First-principles data

We ran PBE0-D3(BJ) on the gas-phase reaction HfCp2H2 → HfCp2H + H and found that its Hf-H bond length to the leaving ligand in the reactant is 1.843 Å, its total Wiberg-Mayer bond order to the dissociating ligand is 0.81, its relaxed force constant of the cleaved bond, before cleavage is 160 N/m, its QTAIM charge of the leaving ligand in the reactant is -0.54 e and its electronic dissociation energy with fragments kept at their geometries in the reactant is 330 kJ mol⁻¹.
We ran PBE0-D3(BJ) on the gas-phase reaction HfCpH3 → HfCpH2 + H and found that its Hf-H bond length to the leaving ligand in the reactant is 1.850 Å, its total Wiberg-Mayer bond order to the dissociating ligand is 0.83, its relaxed force constant of the cleaved bond, before cleavage is 162 N/m, its QTAIM charge of the leaving ligand in the reactant is -0.58 e and its electronic dissociation energy with fragments kept at their geometries in the reactant is 343 kJ mol⁻¹.